BaSrMg₅Ag₅ (Pmmm, no. 47) by r²SCAN → volume 24.0 Å³/atom